[PBEsol] TaZr2MoP4 (Pmm2): room-temperature resistivity = 100.6 μΩ-cm
[PBEsol] ScPdSi (P-62m): room-temperature resistivity = 34.7 μΩ-cm
[PBEsol] V2CGe (P6_3/mmc, #194), at 6 gigapascals: room-temperature resistivity = 21.0 μΩ-cm [observed: V2CGe (P63/mmc) at ambient pressure: resistivity 36 μΩ cm (300 K)]
[PBEsol] ZrPtPd2 (P4/mmm, #123): room-temperature resistivity = 12.1 μΩ-cm